DFT results

According to r2SCAN+rVV10, H2O2(ads) on bare monoclinic-phase HfO2(001) (coverage 0.95 per nm², intact) (remark: the surface is metastable, as it has a lower form; at best metastable, as a reacted form is lower in r2SCAN+rVV10; a bond of the surface opens) has a shortest bond from adsorbate O to surface Hf of 2.19 Å, a shortest hydrogen bond (O-H···O, from the adsorbate's H to the acceptor) of 1.47 Å, a largest change in O-H bond length on adsorption of 0.079 Å and a largest change in O-O bond length on adsorption of -0.005 Å.